Simulation summary

a-SiO₂ with a surface OH coverage of 4.1 per nm², methoxo(methyl)bis(methylcyclopentadienyl)hafnium adsorbed on a full inhibitor layer of acetic acid (bound by AcOH + OH* → C2H3O2* + H2O; 3.4 per nm²), less one molecule per cell,, 1.45 nm² periodic slab, gas held at 10 Pa
functional: transition-state theory on ωB97M-V//r2SCAN+rVV10
remark: not checked against measurements; one patch of a glass that a learned potential made; the slab has a lower form; with estimated vibrations
log10 of the equilibrium fractional coverage by the intact molecule, ignoring reactions (250 °C): -4.7